First-principles data

r2SCAN with spin-orbit coupling, by independent particles and with the shift to HSE06's gap, at 589 nm run on CaTe₂O₅ (P2₁/c), gap: HSE06, wavelength: 589, thickness: 500 finished: refractive index at 589 nm, if that lies below the direct gap with spin-orbit coupling = 1.99, birefringence at 589 nm, if that lies below the direct gap with spin-orbit coupling = 0.130